Computed values

With DFT (r2SCAN), we obtain for ZrFe2P2 (P-3m1) a field gradient Vzz (Zr) of -1.05 ×10²¹ V/m², a field gradient's asymmetry (Zr) of 0.85, a quadrupole coupling size (Zr) of 4.49 MHz, a highest NQR line (Zr) of 1.22 MHz, a field gradient Vzz (Fe) of 0.99 ×10²¹ V/m² and a field gradient's asymmetry (Fe) of 0.56.

With r²SCAN+rVV10, we obtain for Rb4HCl3 (Cmmm) a field gradient Vzz (H) of -0.006 ×10²¹ V/m², a field gradient's asymmetry (H) of 0.30, a quadrupole coupling size (H) of 0.0004 MHz and a highest NQR line (H) of 0.0003 MHz.

With DFT (r2SCAN), we obtain for Rh5PdSn3 (P63/mcm) a field gradient Vzz (Pd) of -1.59 ×10²¹ V/m², a field gradient's asymmetry (Pd) of 0.00, a quadrupole coupling size (Pd) of 25.4 MHz, a highest NQR line (Pd) of 7.61 MHz, a field gradient Vzz (Sn) of 12.1 ×10²¹ V/m² and a field gradient's asymmetry (Sn) of 0.18.

Calculations on LaMg5Pt2 (Immm, no. 71) with DFT (r2SCAN) yield a field gradient Vzz (La) of 16.1 ×10²¹ V/m², a field gradient's asymmetry (La) of 0.10, a quadrupole coupling size (La) of 80.1 MHz and a highest NQR line (La) of 17.1 MHz.